{"formula": "Pd2 Rh1 Sn4", "sg": "R-3m, rhombohedral", "xc": "r2SCAN meta-GGA", "ε″ (interband, 0.5 eV)": 28, "ε″ (interband, 0.75 eV)": 30, "ε″ (interband, 1 eV)": 29, "ε″ (interband, 1.25 eV)": 24, "ε″ (interband, 1.5 eV)": 16, "ε″ (interband, 2 eV)": 21}
{"formula": "Al2 Pd1 Ru1", "sg": "Fm-3m, cubic", "xc": "r2SCAN meta-GGA", "ε″ (interband, 0.5 eV)": 34, "ε″ (interband, 0.75 eV)": 31, "ε″ (interband, 1 eV)": 24, "ε″ (interband, 1.25 eV)": 21, "ε″ (interband, 1.5 eV)": 19, "ε″ (interband, 2 eV)": 14}
{"formula": "Ba1 Pt1 Si1 Sr1", "sg": "R3m, rhombohedral", "xc": "r²SCAN+rVV10", "ε″ (interband, 0.5 eV)": 49, "ε″ (interband, 0.75 eV)": 32, "ε″ (interband, 1 eV)": 22, "ε″ (interband, 1.25 eV)": 25, "ε″ (interband, 1.5 eV)": 14, "ε″ (interband, 2 eV)": 8.1}
{"formula": "Nb6 Sn6 Y1", "sg": "Immm, orthorhombic", "xc": "r2SCAN meta-GGA", "ε″ (interband, 0.5 eV)": 59, "ε″ (interband, 0.75 eV)": 51, "ε″ (interband, 1 eV)": 43, "ε″ (interband, 1.25 eV)": 32, "ε″ (interband, 1.5 eV)": 27, "ε″ (interband, 2 eV)": 19}
{"formula": "Al3 Hf2 Ir2 Ni1 Ti1", "sg": "Amm2, orthorhombic", "xc": "r2SCAN meta-GGA", "ε″ (interband, 0.5 eV)": 17, "ε″ (interband, 0.75 eV)": 20, "ε″ (interband, 1 eV)": 32, "ε″ (interband, 1.25 eV)": 55, "ε″ (interband, 1.5 eV)": 35, "ε″ (interband, 2 eV)": 24}
{"formula": "Sc2TiAlN", "sg": "P4/mmm", "xc": "r2SCAN meta-GGA", "ε″ (interband, 3 eV)": 15, "ε″ (interband, 5 eV)": 5.8}
{"formula": "Co2 Cu1 V1", "sg": "Fm-3m, cubic", "xc": "r2SCAN meta-GGA", "ε″ (interband, 0.5 eV)": 41, "ε″ (interband, 0.75 eV)": 37, "ε″ (interband, 1 eV)": 41, "ε″ (interband, 1.25 eV)": 35, "ε″ (interband, 1.5 eV)": 34, "ε″ (interband, 2 eV)": 39}
{"formula": "Ag1 Te2", "sg": "P63/mmc, hexagonal", "xc": "r²SCAN+rVV10", "ε″ (interband, 3 eV)": 8.2, "ε″ (interband, 5 eV)": 6.1}
{"formula": "Rh9 Si5 Y4", "sg": "R-3m, rhombohedral", "xc": "r2SCAN meta-GGA", "ε″ (interband, 3 eV)": 9.6, "ε″ (interband, 5 eV)": 7.9}
{"formula": "Ni2B", "sg": "C2/m", "xc": "r2SCAN meta-GGA", "ε″ (interband, 0.5 eV)": 64, "ε″ (interband, 0.75 eV)": 49, "ε″ (interband, 1 eV)": 40, "ε″ (interband, 1.25 eV)": 35, "ε″ (interband, 1.5 eV)": 28, "ε″ (interband, 2 eV)": 20}
{"formula": "Nb2 Pd1 Pt6", "sg": "C2/m, monoclinic", "xc": "r2SCAN meta-GGA", "ε″ (interband, 3 eV)": 27, "ε″ (interband, 5 eV)": 8.7}
{"formula": "Ga2 Ir2 Na1", "sg": "P4/mbm, tetragonal", "xc": "r2SCAN meta-GGA", "ε″ (interband, 0.5 eV)": 54, "ε″ (interband, 0.75 eV)": 35, "ε″ (interband, 1 eV)": 38, "ε″ (interband, 1.25 eV)": 32, "ε″ (interband, 1.5 eV)": 20, "ε″ (interband, 2 eV)": 14}